hybrid DFT (HSE06) gives Rh3RuZr2Hf2 (Pm, #6) (40% unlike-species pairs, Amm2 ordering) a calculated energy band gap of 0.00 eV.

DFT (PBEsol) gives CaC2 (I4/mmm, #139) (4 GPa) a calculated energy band gap of 0.78 eV.